1. Al(CH3)2Cl on Al/Co-terminated CoAl(110) with 6.6 preadsorbed CH3 per nm², slab area 0.91 × 10⁻¹⁴ cm² per cell: RPBE//rev-vdW-DF2 (remark: the same calculation in rev-vdW-DF2 missed its lab check on clean surfaces; the layer rearranges into a higher form than its reference, and a lower one may exist; an adsorbed state may be short-lived; it may split as it lands) ΔΔE_ads vs. clean surface (positive = weaker binding) 1.74 eV
2. IGZO (InGaZnO4) in P2/m, aluminum–vacancy defect pair (Al_Zn–Vac_Zn), cation-ordered structure, total magnetic moment 1 μB for q = 0 and 0 μB for q = -1: DD-r2SCAN (remark: one charge is never the lowest (negative U); such values missed their lab check) vertical luminescence energy for conduction-band electron capture, initial defect charge 0 1.02 eV, vertical photoionization energy for electron emission from charge state -1 3.67 eV, vertical emission energy for radiative hole capture at charge state -1 0.41 eV, optical ionization energy (vertical) for hole detrapping from charge 0 3.06 eV
3. amorphous HfO2/amorphous In2O3 heterostructure, In atom (bonded to 4 O at 2.04 to 2.20 Å and 2 F at 2.30 to 2.37 Å; bonded to the added F; 4.4 Å into the amorphous In2O3 from the interface) at an O vacancy with added 2 F (charge 0; 5.5 Å into the amorphous In2O3 from the interface) in a stack: PBEsol ΔSCF on HSE06 geometries (remark: atoms' shifts narrowly missed their lab check; one small model of the interface; includes a wider rearrangement of the stack) In 3d chemical shift relative to the same atom in the absence of the defect 0.25 eV, initial-state contribution to the In 3d core-level shift relative to the same atom without the defect 0.17 eV, final-state (screening) contribution to the In 3d binding energy shift relative to the same atom in the defect-free structure 0.08 eV
4. adsorbate-free In2O3(111) in the bixbyite structure, surface In atom (bonded to 5 O, and to F of the adsorbate; 1.0 Å below the adsorbate-free surface's top heavy atom; one of 2 alike) beside intact adsorbed MoF6, surface concentration Γ = 0.56 nm⁻²: r2SCAN+rVV10 (remark: partly dissociated, with a bond stretched by over 18%; at best metastable, as a reacted form is lower; a bond of the surface opens) length of the shortest indium–oxygen bond 2.10 Å, longest In–O bond length 2.41 Å, d(In–F_ads) 2.12 Å
5. hafnium oxide (HfO2) in Pca21, aluminum–aluminum defect pair (Al_Hf–Al_Hf), charge -1, spin 1/2, about C1 symmetry, nucleus: Hf with 7 O at 2.05 to 2.31 Å, 3.56 Å from the atom with the most spin: HSE06 hybrid DFT (remark: this charge is never the stable one; the electron may be partly the host's own; the isotropic part lacks core polarization) smallest-magnitude principal value of the ¹⁷⁷Hf hyperfine tensor -6.61 MHz, intermediate-magnitude principal value of the ¹⁷⁷Hf hyperfine tensor -7.87 MHz, principal component of A(¹⁷⁷Hf) with the largest absolute value -7.95 MHz
6. wurtzite indium nitride, indium-site gold, Δμi = 0 for all elements, relative to the elemental phases: HSE06 hybrid DFT (remark: an unsure finite-size correction; not checked against measurements) defect formation energy at mid-gap 4.28 eV, lowest-formation-energy charge state at midgap 2 e, formation energy in the +2 charge state with the Fermi level at the valence band maximum 3.60 eV
7. amorphous In-Ga-Zn oxide (In:Ga:Zn = 3:1:2), Ga atom (neighbours O at 1.85, 1.86 and 1.88 Å; nearest metal Ga at 3.09 Å; 1.72 Å from the defect) with the most spin in its sphere at an O vacancy with one H 2.2 Å away (charge 0; as H on metal; the missing O was bonded to 2 In and 1 Ga; the metals nearest to the vacant site are Ga at 1.7 Å, In at 2.0 Å, In at 2.4 Å, Ga at 3.4 Å and Zn at 3.5 Å): r2SCAN meta-GGA (remark: not checked against measurements; a learned potential made the glass; this method's Ga and In couplings were 30 to 70% too small in two measured radicals; the isotropic part lacks core polarization; this form is never the stable one in HSE06) Ga-69 isotropic HFCC 2279 MHz, ⁶⁹Ga hyperfine tensor eigenvalue closest to zero 2208 MHz, ⁶⁹Ga HFC tensor principal value of intermediate magnitude 2210 MHz, largest-magnitude principal component of the gallium-69 hyperfine interaction 2418 MHz
8. wurtzite aluminum nitride in P63mc, aluminum-site palladium, total magnetic moment 2 μB for q = +1 and 3 μB for q = 0: r2SCAN + one-dimensional multiphonon theory with HSE06 coupling (remark: such values missed their lab check badly, and real capture can be far faster) direct multiphonon hole capture cross-section at room temperature, charge state 0 1.6e-14 cm²
9. adsorbate-free m-WO3(001), etch step *W + *OH + HCl(g) → *W-Cl + H2O(g) (HCl turning OH into H2O; once the site has reacted with 1 HCl), periodic surface cell, 1.08 nm² in area: r2SCAN+rVV10 product-state length of the new W-Cl bond 2.38 Å
10. bare tetragonal SrTiO3(001), TiO2-ended, ordered monolayer of the amine C8H19N (R-NH2 → RNH2*, R = octyl): BEEF-vdW on rev-vdW-DF2 geometries (remark: not checked against measurements; a small difference, which magnifies errors) ΔE per added molecule (3.30 → 4.95 molecules/nm², ΔE < 0 favorable) -0.9 eV
11. manganese substituting for silicon at the Σ5 (310)[001] symmetric tilt grain boundary in fluorite NiSi2, Γ = 1/0.92 atoms/nm²: DFT (PBEsol) (remark: not checked against measurements) minimum segregation energy over all sites, relative to a substitutional site in bulk NiSi2 (negative if bound) 0.06 eV
12. amorphous indium gallium zinc oxide with an atomic ratio of In:Ga:Zn = 2:3:1, O atom (neighbours Ga at 1.81 Å (which has 4 O), Ga at 1.86 Å (4 O); 3.0 Å from the defect) at interstitial H (charge -1; as H on metal; nearest metals In at 1.8 Å, Zn at 1.9 Å, Ga at 2.3 Å, In at 2.6 Å and In at 3.5 Å): LAK ΔSCF on r2SCAN geometries (remark: not checked against measurements; a learned potential made the glass; usually not the lowest form at this charge; includes a lasting rearrangement of the glass; without the cell's charged background, about 0.2 eV higher per unit of positive charge) XPS chemical shift ΔEb of the O 1s level relative to its mean in the defect-free film -0.26 eV
13. rutile titanium dioxide, magnesium–magnesium defect pair (Mg_Ti–Mg_Ti), charge -1, spin 1/2, about C1 symmetry, nucleus: O with 3 Ti at 1.90 to 2.01 Å, 2.53 Å from the atom with the most spin: HSE06 hybrid DFT (remark: this charge is never the stable one) oxygen-17 hyperfine interaction tensor eigenvalue closest to zero -0.60 MHz, principal component of A(¹⁷O) with the second-largest magnitude -0.73 MHz, ¹⁷O A-tensor eigenvalue of largest magnitude -7.18 MHz, core contribution to the ¹⁷O Fermi contact term 1.55 MHz
14. the gas-phase ligand exchange CoCp2 + Al(CH3)3 → Co(CH3)Cp + Al(CH3)2Cp: ωB97X-D3(BJ) molar reaction entropy ΔrS at T = 298 K and p = 1 bar 36.6 J/(mol K), ZPE contribution to the enthalpy of reaction 1.4 kJ mol⁻¹
15. aqueous conversion of [Pt(OH)4(H2O)2] and C2H2O4 into [Pt(C2O4)(OH)2(H2O)2] with elimination of 2 H2O, ligand, in any protonation state: oxalate: r2SCAN-D4/SMD//B3LYP-D4 with no outer waters (remark: not checked against measurements, and ωB97M-V/SMD's mean absolute error on binding constants is 9.3 log units) log_10 K (25 °C) 14.0
16. reaction C6H6* → cyclo[CCHCHCHCHCH]* + H* on Ru/Si-terminated CsCl-type RuSi(110) precovered with 14.4 Si per nm², slab area 0.97 × 10⁻¹⁴ cm² per cell: RPBE//rev-vdW-DF2 (remark: not checked against measurements; the surface itself rearranges) energy of reaction with all species adsorbed separately -0.27 eV
17. titanium disilicide (TiSi2) in Fddd, random substitution of titanium by tungsten, 19% of Ti sites, equivalent to 6.2 per 100 total lattice sites: DFT (PBEsol) ρ 5.24 g/cc, volume change relative to the perfect crystal with the same number of lattice sites (uncertainty at least 0.5 percentage points) -0.9 %
18. F at the coincidence interface of Ru(0001) with Ti(0001), one solute atom per 1.01 nm², matched at 16:13 surface cells, rotated by 13.9°, Ti strained by 2.2% and 2.2%: RPBE (remark: the same calculation in r2SCAN missed its lab check; an idealized interface, with no sites tried inside the Ti; a lower structure may exist; a lower, rearranged form isn't counted; the conductor would break within itself first) Rice-Wang change in work of separation per solute atom, solute on the Ti fracture surface (negative if embrittling) -2.28 eV
19. clean InN(10-10), neutral B atom on In's site, 1.61 nm² cell: rev-vdW-DF2//r2SCAN+rVV10 (remark: r2SCAN+rVV10 missed its lab check) E(top layer) − E(layer 6) -2.33 eV, subsurface segregation energy from layer 6 to layer 2, negative if favored -0.98 eV, E_seg (layer 6 → layer 3), negative if favorable -0.19 eV, layer-6-to-layer-4 segregation energy, negative values favour segregation -0.15 eV
20. reaction Hf(N(CH3)2)3(Cp)* + H* → Hf(N(CH3)2)2(Cp)* + HN(CH3)2* on Si-terminated HfSi(210) (axes b < c < a): rev-vdW-DF2 (remark: this method missed its lab check; only an estimate, as no saddle converged) activation energy Ea (reference: reactants adsorbed separately) 1.60 eV
21. bare (110) face of Mo, one impact of a neutral 25 eV Xe atom, at normal incidence, aiming point 0.1 Å from the highest Mo atom, line of incidence 0.10 Å from surface Mo and 1.47 Å from Mo at a depth of 2.1 Å, substrate at 0 K: r2SCAN molecular dynamics (remark: one trajectory, not a mean) Xe projectile depth at deepest penetration (from the topmost host atom, positive downward) -1.34 Å, projectile–Mo distance of closest approach 1.86 Å
22. Si0.5Ge0.5(100), with OH on each dimer's Si and H on its Ge, on alternate sides of the row, band of the Si-O stretch of OH bonded to Si (mixed with the bend of OH bonded to Si; motion of the slab's own bonds; 2 modes per cell) at the reacting site after the step O-H* + SiMe3(NMe2) → O-SiMe3* + HNMe2, computational cell 1.2 nm² in area: DFT (PBEsol) (remark: one random arrangement of the alloy; the product may have lower forms) intensity-weighted mean harmonic frequency 789 cm⁻¹
23. α-cristobalite SiO2(101) with single silanols (one OH per surface Si) at 4.9 per nm², reaction O-GeMe3* + O3 → O-GeMe2(OOOMe)* (oxidant's insertion; following O-H* + GeMe4 → O-GeMe3* + CH4; the grafted Ge is bonded to one O of the surface), slab model with a 1.63 nm² lateral cell: transition-state theory on rev-vdW-DF2//r2SCAN+rVV10 (remark: not checked against measurements; one determinant describes ozone poorly) lg(r/s⁻¹) per free surface site, gas → TS, 1 Torr, 100 °C -8.7, lg(r/s⁻¹) per free surface site, gas → TS, 1 Torr, 200 °C -6.5, lg(r/s⁻¹) per free surface site, gas → TS, 1 Torr, 300 °C -5.1, lg(r/s⁻¹) per free surface site, gas → TS, 1 Torr, 400 °C -4.0, log10 k_ads→TS (k in s⁻¹) at 100 °C -1.5, log10 k_ads→TS (k in s⁻¹) at 200 °C 1.2
24. the reaction CH3C* → CH3* + C* on Al-terminated NiAl(100): optB88-vdW//rev-vdW-DF2 (remark: not checked against measurements) energy of reaction with all species adsorbed separately -0.65 eV